First-principles data

At the HSE06 ΔSCF on r²SCAN geometries level, a Zn atom (neighbours O at 1.94, 1.99 and 2.01 Å; H at 1.69 Å; nearest metal Zn at 2.88 Å; 1.69 Å from the defect) at interstitial H (charge -1; as H on metal; nearest metals Zn at 1.7 Å, Zn at 1.9 Å, In at 2.2 Å, Ga at 2.7 Å and Ga at 3.1 Å) in a-InGaZnO4 (cooling rate 3 K/ps) (remark: not checked against measurements; a learned potential made the glass; usually not the lowest form at this charge; includes a lasting rearrangement of the glass; without the cell's charged background, about 0.2 eV higher per unit of positive charge) shows a Zn 2p binding energy relative to the average for zinc in the defect-free film of 0.11 eV.
According to RPBE//rev-vdW-DF2, the reaction Al(CH3CH(CH2)CH3)2* → Al(CH3CH(CH2)CH3)* + CH3CH(CH2)CH3* on Al-terminated RuAl(100) has a forward activation barrier from the adsorbed reactant of 0.57 eV.
According to one-shot HSE06 on r²SCAN+rVV10 orbitals and geometries, a slab model of the tetragonal Hf0.5Zr0.5O2 (001) surface (P42/nmc, free-standing, 6 cation layers) (indexed on a 3.6 × 3.6 × 5.2 Å cell, Hf and Zr in alternate planes, with 4 H2O taken up on each face per 26 Å² cell) (remark: not checked against measurements) has an energy of the parent bulk crystal relative to the bulk monoclinic (P21/c) phase of 125.5 meV per cation.
At the r²SCAN+rVV10 level, aniline adsorbed on chlorinated monoclinic HfO2(-111), with 2.3 terminal Cl and 6.9 bridging Cl per nm² (coverage 0.76 per nm², intact) shows a surface distortion energy of 0.14 eV, a molecular deformation energy on adsorption of 0.01 eV, an interaction energy between the deformed adsorbate and the deformed surface of -0.81 eV and a nonlocal dispersion contribution to the adsorption energy of -0.38 eV.
According to r²SCAN on r²SCAN+rVV10 geometries, intact adsorbed SiF2 on p(2×2) asymmetric-dimer reconstruction of clean Si(100) (coverage 0.85 per nm²) has an E_vac(with adsorbate) − E_vac(without adsorbate) of 0.20 eV.
At the HISS level, interstitial H near the interface of Al2O3 on As-terminated In0.5Ga0.5As(001) (0.3 Å into the amorphous Al2O3 from interface 2, the lower As-terminated (001) face of In0.5Ga0.5As against Al2O3, bonded to 1 O at charge +1, bonded to 2 Al at charge -1, Fermi level at the VBM of In0.5Ga0.5As, against H2 molecules) (remark: one site in one model; includes a wider rearrangement of the stack; the H stays a proton, with its electrons on the stack's own atoms; not checked against measurements) shows an E_f (q = 0) of 0.89 eV.
At the HSE06 on r²SCAN+rVV10 geometries level, the (11-20)-plane 180° domain wall of wz-SiC (the armchair inversion boundary) (remark: not checked against measurements) shows a DW energy of 553.5 mJ/m² and a domain-wall motion barrier per unit wall area of 595.9 mJ/m².
According to r2SCAN, an O atom (bonded to 3 In and 1 Ga; 2.58 Å from the defect) at an O vacancy holding two H (charge 0; as two H on metals; the missing O was bonded to 3 In and 1 Ga; nearest metals Ga at 1.9 Å, In at 2.2 Å, In at 2.3 Å, In at 2.5 Å and In at 3.4 Å) in a-In-Ga-O (cation ratio In:Ga = 2:1) (remark: not checked against measurements; a learned potential made the glass; with the core hole its sign may differ) has an initial-state oxygen 1s core-electron binding energy minus its mean value in the film without defects of 0.43 eV and a defect-induced initial-state shift in the O 1s binding energy of the same atom of 0.04 eV.
According to ωB97M-V without VV10//ωB97X-D3(BJ), gaseous SiHMe (name: hydrido(methyl)silicon) (remark: not checked against measurements) has an average static electronic dipole polarizability of 7.20 Å3.
According to ωB97M-V//ωB97X-D3(BJ), the gas-phase dissociation PHMe → PMe + H (remark: not checked against measurements) has a 0 K bond dissociation energy of 3.23 eV.
According to CCSD(T) with measured sublimation enthalpies and rev-vdW-DF2's formation energy of the solid, the reaction TiBr4(g) + 3/2 SiH4(g) → TiSi(s) + 1/2 SiBr2(g) + 3/2 H2(g) + 3 HBr(g) has a reaction enthalpy at 298 K of 2.52 eV.
At the RPBE//rev-vdW-DF2 level, Ir(CH3CH(CH2)CH3)F5* + H* → IrF5* + CH3CH(CH3)CH3* on the Al/Ir-terminated IrAl(110) surface (remark: this method puts whole depositions too far uphill; a bond is so stretched that an adsorbate may be little more than its pieces) shows a ΔE_rxn (species adsorbed separately) of -0.73 eV.
At the DD-PBE0 level, oxygen vacancy in amorphous In–Ga–Zn–O (In:Ga:Zn = 1:1:2) (162-atom sample no. 8, Fermi level at the conduction band minimum, against ½O2) (remark: a learned potential made the glass; not checked against measurements; corrected for the glass's own relaxation) shows a ΔE_f(min) + ΔE_m(long-range) for charge state +2 of 4.44 eV.
At the PBEsol level, polar orthorhombic (Pca21) HfO2 with B on 12.5% of the cation sites and compensating vacancies on 3.12% of the O sites (stress-free, one quasi-random Hf28B4O62 cell) (remark: not checked against measurements) shows a computed bandgap energy (counting any defect levels) of 3.9 eV.
At the PBE0-D3(BJ)//ωB97X-D3(BJ) level, the vapor-phase oxidative addition (OA) step RhCl(PF3)2 + SiH2Cl2 → Rh(SiH2Cl)Cl2(PF3)2 (remark: the same calculation in ωB97M-V missed its lab check on activation energies) shows an activation enthalpy at 298 K relative to the separated reactants on the singlet surface of -42.3 kJ/mol.
According to transition-state theory on optB88-vdW//r²SCAN+rVV10, acetic acid adsorbed on a-SiO2 with an OH site density of 4.1 sites/nm² (1.45 nm² cell) (remark: not checked against measurements; one patch of a glass that a learned potential made; the slab has a lower form) has an Arrhenius activation energy of molecular desorption at 250 °C of 1.08 eV, a log10 of the rate coefficient for molecular desorption in s⁻¹ at 150 °C of 4.9, a log10 of the rate coefficient for molecular desorption in s⁻¹ at 250 °C of 7.4, a log10 of the rate coefficient for molecular desorption in s⁻¹ at 350 °C of 9.0 and a log10 of the rate coefficient for molecular desorption in s⁻¹ at 450 °C of 10.2.
At the PBE0-D3(BJ)//ωB97X-D3(BJ) level, the gas-phase ion-pair formation e⁻ + Rh(PF3)3 → Rh(PF3)2⁺ + PF3⁻ + e⁻ (remark: not checked against measurements) shows a thermodynamic energy threshold E_thr at 0 K of 9.13 eV.
According to r2SCAN, Nb at the Mo(110)/Ru(0001) coincidence interface (one solute atom per 1.05 nm², matched at 15:16 surface cells, rotated by 24.7°, Ru strained by 3% and 0.9%) (remark: this method missed its lab check; an idealized interface, with no sites tried inside the Ru) has a Rice-Wang embrittlement energy per solute atom, signed negative for embrittlers and positive for cohesion enhancers, solute ending up on the Ru fracture surface of 0.54 eV and a Δ(2γ_int), solute on the Ru fracture surface of 0.08 J/m^2.
According to rev-vdW-DF2, the dissociation of adsorbed MoO(C6H6) into adsorbed Mo(C6H6) and O on Mo(321) (remark: this method missed its lab check; only an estimate, as no saddle converged) has a forward activation barrier from the adsorbed reactant of 0.72 eV.
According to ωB97M-V/SMD//B3LYP-D4 with no outer waters, aqueous [Sn(HPO4)(OH)4(H2O)]²⁻ (octahedral, singlet, ligand bound by 1 phosphoryl O, protonated at phosphoryl O; ligand, in any protonation state: phosphate) has a HOMO level of -9.813 eV, an ε_LUMO (orbital may be diffuse) of 0.501 eV, a solvation energy from a continuum solvent model of -854.7 kJ/mol and an electric dipole moment μ (centre-of-mass origin) of 15.40 D.
At the ωB97X-D3(BJ) level, the addition channel of the gas-phase OsO4 + H2 reaction leading to OsO2(OH)2 shows a change in entropy from reactants to products at 298 K and 1 bar of -92.6 J/(mol K) and a vibrational zero-point term in Δ_rH of 32.5 kJ/mol.
At the optB86b-vdW level, 2L WS2 (R-type, AbA BcB → AbA CaC sliding) (at -1% biaxial strain, sites lettered from the bottom, anions in capitals) (remark: not checked against measurements; sensitive to the choice of valence shells) shows an E_DW (shear wall, FK model) of 0.986 eV/nm, a tensile domain wall energy γ_DW from the Frenkel-Kontorova model of 1.565 eV/nm and a domain wall (DW) width (tensile type, Frenkel-Kontorova estimate) of 7.14 nm.
According to r²SCAN+rVV10, TiBr4 adsorbed on bare Ru(0001) (1.01 nm² cell) (remark: the adsorbed molecule has a nearly broken bond) has a shortest distance from the molecule's Ti to the surface's Ru of 2.38 angstrom, a shortest distance from the molecule's Br to the surface's Ru of 2.62 angstrom, a percentage elongation of the most stretched Ti-Br bond of the adsorbate of 23 % and a net charge of the adsorbed molecule by Bader charge analysis of -0.46 e.
At the PBEsol + Landauer transport level, the Σ3 (774)/(558)[1-10] asymmetric tilt grain boundary in bcc Ta (remark: the same calculation in r2SCAN missed its lab check; may depend on the cell's size) shows a resistance–area product (RA) of 0.993 fΩ m², a 1 − T̄ (T̄ = mean electron transmission probability) of 63.6 % and a Landauer G/A of 0.6412 ×10¹⁵ S/m².
According to HSE06 ΔSCF on r²SCAN geometries, a Ga atom (with a share of the trapped electrons; neighbours O at 1.84, 1.96 and 2.04 Å; nearest metal In at 2.66 Å; 1.62 Å from the defect) at an O vacancy holding one H (charge -1; as H on metal; the missing O was bonded to 3 In and 1 Zn; nearest metals Ga at 1.6 Å, In at 1.7 Å, In at 2.4 Å, Zn at 3.0 Å and In at 3.6 Å) in amorphous In-Ga-Zn oxide (In:Ga:Zn = 2:1:1) (remark: not checked against measurements; a learned potential made the glass; metals trap two of the electrons, and in HSE06 such forms are almost never as stable as charge +1; without the cell's charged background, about 0.2 eV higher per unit of positive charge) has a Ga 2p binding energy relative to the average for gallium in the defect-free film of -0.33 eV.
At the PBE0-D3(BJ)//ωB97X-D3(BJ) level, gaseous P(CF3) (name: (trifluoromethyl)phosphorus) (remark: not checked against measurements) shows a vertical IP of 10.66 eV, an adiabatic ionization energy (rearranged cation) of 8.19 eV, a VEA of 1.60 eV, an electron affinity E(optimized neutral) − E(optimized anion) of 1.76 eV and a negative-ion vertical detachment energy of 1.91 eV.
According to r2SCAN, Nb (niobium) (space group Im-3m, #229) (in tension along [100], other stresses relaxed) has a transverse strain ε_[010] under an applied tensile strain of 1% of -0.3 %, a transverse strain ε_[010] under an applied tensile strain of 2.5% of -0.8 % and a transverse strain ε_[010] under an applied tensile strain of 5% of -1.6 %.
According to r2SCAN, S-decorated O vacancy near the interface of amorphous HfO2 on amorphous In3GaZn2O8 (0.1 Å into the amorphous HfO2 from interface 1) (remark: one site in one model; a lower structure may be missing; not checked against measurements) has an energy released on binding a free S atom, with the Fermi level at the conduction-band minimum of amorphous In3GaZn2O8 of 2.43 eV.
According to HSE06, the point defect Ti(i) in wurtzite gallium nitride (charge +3, spin 1/2, about Cs symmetry, nucleus: Ga with 4 N at 1.94 to 2.00 Å, 3.64 Å from the atom with the most spin, mean of 2 alike) (remark: the isotropic part lacks core polarization) has a gallium-69 hyperfine parameter along the principal axis of weakest coupling of 9.36 MHz, a middle principal value of A(⁶⁹Ga) by magnitude of 9.71 MHz and a ⁶⁹Ga A-tensor eigenvalue of largest magnitude of 12.3 MHz.
At the optB88-vdW//r²SCAN+rVV10 level, the reaction MoO2Cl2 → MoO2Cl* + Cl* at a full inhibitor layer of 1-hexyne (bound by BuCCH → C6H9* + ½ H2; 5.6 per nm²) on bare TiN(100) (1.78 nm² cell) (remark: not checked against measurements; from a constrained structure, not a true saddle; the top may be a constrained point on the way into the layer) shows an E_TS − E(separated reactants) of 0.09 eV and a ΔE‡ shift of the TS level by the inhibitor (inhibited − uninhibited, best site on each) of 3.57 eV.
At the PBEsol level, wurtzite GaN with Zn on 8.33% of the cation sites and Zr on 8.33% of the cation sites (stress-free, one quasi-random Ga40Zn4Zr4N48 cell) (remark: not checked against measurements) shows an ε_11^S (static, ⊥ c) of 11.05 and an ε_∥(0) for E ∥ c at fixed strain of 13.79.
According to transition-state theory on r²SCAN+rVV10, the reaction [C2H5S]* + MoO2Cl2 → Cl* + [C2H5S]MoO2Cl at a full inhibitor layer of ethanethiol (bound by EtSH + OH* → C2H5S* + H2O; 4.5 per nm²) on a-Al2O3 with an OH site density of 7.2 sites/nm² (1.11 nm² cell, gas at 10 Pa) (remark: not checked against measurements; one patch of a glass that a learned potential made; the slab has a lower form; with estimated vibrations) has a log10 of the net rate per site in s⁻¹ at 250 °C, ignoring competing reactions of 1.8, a log10 of the net rate per site in s⁻¹ at 400 °C, ignoring competing reactions of 1.0 and a log10 of the net rate per site in s⁻¹ at 550 °C, ignoring competing reactions of 0.5.